First-principles data

- PdPt2Ti2 (P4/mbm), (100) face, 7.3 Å film: r2SCAN+SOC density of states within about 0.2 eV of the Fermi level 0.956 states/eV per atom
- CaO4Sb2 (C2/m): PET-OMAD-S+D3(BJ) (machine-learned potential) volume 15.2 Å³ per atom
- InGa3As4 (Pm), neutral In interstitial, 32-atom cell, from the pure elements: rMS-RPBEl (remark: doubtful: it includes the strain energy of another functional's geometry) formation energy 2.66 eV
- CSi3 (Pmmn): BEEF-vdW formation energy 0.14 eV per atom
- ordered Hf0.2Zr0.8N (I4/mmm): PET-OMat-S (machine-learned potential) shear modulus (Hill average) 129.3 GPa, Young's modulus (Hill average) 328.9 GPa, elastic constant C11 404.1 GPa, elastic constant C12 200.4 GPa, elastic constant C13 116.4 GPa, elastic constant C33 486.1 GPa
- ordered Ba1.5Sr0.5MgS2Br2 (Amm2): DD-RSH-CAM theoretical band gap 4.25 eV
- Cu3Pt5 (P1), neutral antisite Pt on the Cu sublattice (site 1 of 3), 24-atom cell, Cu-rich: GGA-PBEsol formation energy 0.42 eV
- CuS3SrY (P21/m), (010) face, 7.7 Å film: r²SCAN electron affinity 2.83 eV